Simulation summary

At the r²SCAN on HSE06 geometries level, magnesium replacing aluminum complexed with lithium replacing aluminum in AlN (charge 0, spin 3/2, about Cs symmetry, nucleus: N with 3 Al at 1.89 to 1.92 Å and 1 Li at 2.12 Å, 3.46 Å from the atom with the most spin, mean of 2 alike) (remark: in a test radical the isotropic part was over 25% off the all-electron value) shows an isotropic ¹⁴N hyperfine coupling a of 13.0 MHz and an axial ¹⁴N hyperfine coupling b (A∥ = a + 2b) of 10.9 MHz.